DFT-r2SCAN run on Ti2CoSi2 (space group C2/m) finished: heat of formation = -0.75 eV atom⁻¹
r2SCAN+rVV10 shifted to the HSE06 gap run on C22H14Br2N2 (space group Pnc2) finished: direct absorption onset at α = 1 μm⁻¹ = 4.24 eV, theoretical optical absorption onset relative to E_g = 0.11 eV, direct absorption onset at α = 10 μm⁻¹ = 4.26 eV, 589 nm absorption coefficient due to k-conserving transitions = 0.00 per μm, maximum theoretical PV efficiency for a 0.5-micrometer-thick absorber (direct absorption only) = 0.0 %
DFT-r2SCAN run on CaB9N (space group R-3m) finished: E(VB) − E(VB−1) = 0.86 eV
r2SCAN+rVV10 run on Fr4K2BiSb (space group P-6m2) finished: theoretical minimum direct energy gap = 0.29 eV, theoretical band-gap energy (incl. SOC) = 0.00 eV